Calculated properties

Within r2SCAN+D3(BJ), an ultrathin sheet of Se8TaZr3 (C2/m) (1 layer thick) is found to have a cleaving energy of 0.38 J m-2.